Q: What does r2SCAN meta-GGA give for the recoil ejection of Br from the surface of Si(100)-(2×1), with one H on each dimer atom, then modified (H replaced by Br: 0.8 per nm²) (kick along the outward normal to the Br atom, which has 1 Br-Si bond to the surface and is outermost, 1.18 nm² cell at 0 K)?
A: The d(Br–Si) for the bond to the surface before the kick is 2.25 angstrom and the net atomic charge from Bader analysis of the Br atom about to be kicked is -0.68 e.